First-principles data

Compound & Space group & System & Functional & Remark & Result \\
\hline
CuNb2Se4S2 & #12 & - & r²SCAN+rVV10 & - & energy above hull 71 meV/atom; cohesive energy 4.61 eV/atom; states at Fermi level 0.30 per eV per atom; unenhanced Sommerfeld coefficient 6.39 mJ/(mol K²) \\
CdSnAsP & #160 & - & r²SCAN+rVV10 & - & rms displacement along one axis at 0 K (Cd) 0.047 Å; rms displacement along one axis at 0 K (Sn) 0.041 Å; rms displacement along one axis at 0 K (As) 0.044 Å; rms displacement along one axis at 0 K (P) 0.053 Å \\
K2AlF6 & #164 & - & hybrid DFT (HSE06) & - & sizes of the largest moments within atomic spheres (F) 0.19 μB \\
K2PtNpO6 & #139 & - & DFT (r2SCAN) & - & least unscreened plasma energy over polarisations 0.25 eV \\
BaLa2Pt & #160 & - & DFT (r2SCAN) & - & cohesive energy 4.52 eV/atom; states at Fermi level 0.80 per eV per atom; unenhanced Sommerfeld coefficient 7.60 mJ/(mol K²); density 6.08 g/cm³; formation energy with spin-orbit coupling -0.614 eV/atom \\
Co3Ru & #194 & - & r²SCAN with spin–orbit coupling & - & magnetic anisotropy constant -0.77 MJ/m³; magnetic anisotropy energy -0.056 meV per magnetic atom \\
Ti2Mn2RhIrSi2 & #115 & 193Ir Mössbauer effect & DFT (r2SCAN) & - & quadrupole splitting (Ir) -0.09 mm/s; field gradient Vzz (Ir) -0.57 ×10²¹ V/m²; field gradient's asymmetry (Ir) 0.00 \\
HoVO3 & #14 & - & hybrid DFT (HSE06) & 4f levels left out & calculated band gap 2.79 eV \\
NiPt6Ga & #123 & - & DFT (r2SCAN) & - & field gradient's asymmetry (Ga) 0.76 \\
ordered GeTe0.5Se0.5 & #160 & missing Te atom (V_Te) & hybrid DFT (HSE06) & - & transition level above valence band (0/-1) 0.01 eV; transition level below conduction band (0/-1) 0.44 eV; transition level above valence band (-1/-2) 0.04 eV; transition level below conduction band (-1/-2) 0.41 eV \\
CrH2Br6 & #15 & - & r²SCAN+U+rVV10 & - & electron density of states mass 13 m_e; effective density of conduction states at 300 K 1.2e+21 per cm³; distance to the next conduction band of its spin 0.00 eV; hole mass 4.5 m_e; hole density of states mass 6.1 m_e; effective density of valence states at 300 K 3.8e+20 per cm³ \\
LiInMo3O8 & #156 & missing O atom (V_O), site 3d at 0.16 0.84 0.78 & r²SCAN with HSE06 band edges & - & transition level above valence band (-1/-2) 2.55 eV; transition level below conduction band (-1/-2) 0.13 eV \\
IrTi on a silica substrate & - & - & DFT (r2SCAN) & a learned potential made the glass & unrelaxed work of separation 1.818 J/m² \\
ScRh4PdGa2 & P4/mmm & - & r²SCAN with spin–orbit coupling & - & orbital moments (spins along c, Rh) 0.023 μB; orbital moments (spins along c, Pd) 0.038 μB; orbital moments (spins along a, Rh) 0.019 μB \\
BaAgCuF6 & #149 & - & r²SCAN shifted to the HSE06 gap & - & refractive index at 589 nm 0.75 \\
film of AlN0.27O1.09 on InGaAs2 & - & - & DFT (r2SCAN) & a learned potential made the glass; this method failed its lab check & insulator density 2.942 g/cm³; insulator's optical permittivity 2.980 \\
TaAuAl & #107 & - & DFT (r2SCAN) & - & quadrupole coupling size (Au) 88.9 MHz; highest NQR line (Au) 44.4 MHz \\
AsTeSe3 & #11 & n-type carriers & HSE06 with spin–orbit coupling & - & Seebeck coefficient at 300 K (doping 1e+18 per cm³) 3 μV/K; Seebeck coefficient at 300 K (doping 1e+19 per cm³) 3 μV/K; Seebeck coefficient at 300 K (doping 1e+20 per cm³) 4 μV/K \\
BaPt4Sn2 & #140 & - & DFT (r2SCAN) & - & field gradient Vzz (Pt) -15.3 ×10²¹ V/m²; field gradient's asymmetry (Pt) 0.99 \\
bismuth disulfide (10-1) [C2/m] covered by VNi3(101) [I4/mmm] & - & - & r²SCAN+rVV10 & - & interface dipole -0.84 eV \\
Gd2IrO6 & #19 & - & DFT (r2SCAN) & - & field gradient Vzz (Ir) -7.34 ×10²¹ V/m²; field gradient's asymmetry (Ir) 0.67; quadrupole coupling size (Ir) 145 MHz; highest NQR line (Ir) 77.6 MHz \\
In2TiO5 & #62 & Nb-on-Ti substitution (Nb_Ti), in the growth that favours it most & r²SCAN with HSE06 band edges & further charges may be stable & formation energy with Fermi level in mid gap -1.26 eV \\
Nb4AuSnC2 & #187 & - & DFT (r2SCAN) & - & field gradient Vzz (Au) -35.4 ×10²¹ V/m²; field gradient's asymmetry (Au) 0.00; quadrupole coupling size (Au) 468 MHz; highest NQR line (Au) 234 MHz \\
NdOs4P12 skutterudite & - & - & DFT (r2SCAN) & - & field gradient Vzz (Os) 19.7 ×10²¹ V/m²; field gradient's asymmetry (Os) 0.00; quadrupole coupling size (Os) 410 MHz; highest NQR line (Os) 205 MHz \\